Calculated properties

[r2SCAN] monoclinic NbTaLi2O6 (C2, monoclinic): heat of formation = -2.85 eV per atom
[MACE-MPA-0 (machine-learned potential)] HfZr4CN4 (R-3m): atomic volume = 12.3 Å^3/atom